Calculated properties

| Formula | Space group | Method | Remark | Calculated VBM–CBM gap [eV] |
|---|---|---|---|---|
| YAgTe₂ | P4̄2₁m, No. 113 | DFT-PBEsol | doubtful: the k-points may have missed a band edge, or a crossing of bands | 0.8 |